DFT results

compound	symmetry	case	functional	lowest optical-branch frequency at the BZ center (negative for an imaginary mode) [cm-1]
TiTaRuAl	P4mm	-	DFT (r2SCAN)	125.5
CdZnS2	P-4m2	(001)-plane biaxial strain: -1.2%	RPBE	68.36